Task: estimate the PET-OMAD-S (machine-learned potential) result for Cd3MgSTe3 (space group R3m) (remark: without LO-TO splitting).
Answer: ω_max(Γ) 278 cm-1

Q: What does HSE06+D3 give for stibnite (S3Sb2) (uniaxial strain ε = +2% along [001])?
A: The theoretical smallest direct gap is 2.022 eV, the E_strain is 0.932 meV/atom and the tension-positive uniaxial stress is 0.600 GPa.
As measured, unstrained S3Sb2 (Pnma) has a smallest direct gap of 1.72 eV (single crystal, direct, optical absorption).